DFT results

1. TiZr2S6 in C2/m, #12: PET-MAD-S 1.6+D3(BJ) (machine-learned potential) formation enthalpy -1.78 eV per atom
2. Ti3RuPd4 in P4/mmm, (110) surface, 11.2 Å film: optB88-vdW (remark: doubtful: it includes the strain energy of another functional's geometry) γ_surf 1.87 J/m²